| Compound | System | Theory | Remark | Initial-state Ga 1s binding-energy shift (relative to its element's mean in the defect-free film) [eV] | Initial-state Ga 1s binding-energy shift (relative to the same atom without the defect) [eV] |
|---|---|---|---|---|---|
| amorphous InGaZnO4 of low density (5.24 g/cm³) | Ga atom (bonded to 4 O; 2.84 Å from the defect) at an O vacancy (charge +2; the missing O was bonded to 1 In, 1 Ga and 1 Zn; nearest metals In at 2.5 Å, Zn at 2.7 Å, Ga at 2.8 Å, Zn at 3.0 Å and In at 3.1 Å) | r2SCAN meta-GGA | not checked against measurements; a learned potential made the glass; without the cell's charged background, about 0.2 eV higher per unit of positive charge; with the core hole its sign may differ | 0.36 | 0.14 |